First-principles data

beta-lithium aluminide(110) slab, d_slab = 8.9 Å; r2SCAN meta-GGA; work function 4.14 eV
VSeTe [P3̄m1, no. 164], sheet, 4L; PBE+D3(BJ); work function 4.79 eV
hexagonal niobium disilicide(0001) slab, d_slab = 4.4 Å; DFT-LDA; work function 4.55 eV; vs measured: NbSi2 (P6222): work function = 4.18 eV (298 K)
KIn₂Ga₂(100) slab [I4/mmm, no. 139], d_slab = 4.6 Å; GGA-PBE; work function 3.24 eV
Pt₂B(101̄0) slab [P6₃/mmc, no. 194], d_slab = 7.6 Å; GGA-PBE (remark: doubtful: the cells may differ in a second way, such as a distortion that only some of them made, so their differences needn't come from the stated change); work function 5.28 eV
fcc cobalt(111) slab, d_slab = 10.0 Å; GGA-PBEsol; work function 5.18 eV; vs measured: Co (fcc, Fm-3m): work function = 5 eV
YVSi₂(010) slab [Pmc2₁, no. 26], d_slab = 16.1 Å; DFT-LDA; work function 3.01 eV
YSc₂N₃(101̄0) slab [P3̄m1, no. 164], d_slab = 5.6 Å; GGA-PBEsol; work function 3.77 eV
γ-CuTi-type TiAg(100) slab, d_slab = 5.7 Å; GGA-PBEsol; work function 3.72 eV
NiAl3 [Pnma], (010) surface, 7.3 Å film; r2SCAN meta-GGA; work function 3.74 eV
Ti₂GeSi₃(100) slab [C2, no. 5], d_slab = 4.2 Å; DFT-LDA; work function 4.47 eV
SrPtIn2 [Cmcm], (001) surface, 15.7 Å film; WC; work function 3.73 eV
lutetium nickel borocarbide(100) slab [I4/mmm, no. 139], d_slab = 3.5 Å; GGA-PBE; work function 4.51 eV
nickel arsenide, (11-20) film, thickness ≈ 7 Å; PW91; work function 4.74 eV
FeCoB(110) slab [Fmmm, no. 69], d_slab = 7.2 Å; GGA-PBE; work function 4.40 eV
mackinawite (iron(II) sulfide), sheet, 2L; PBE+rVV10L (remark: doubtful); work function 4.91 eV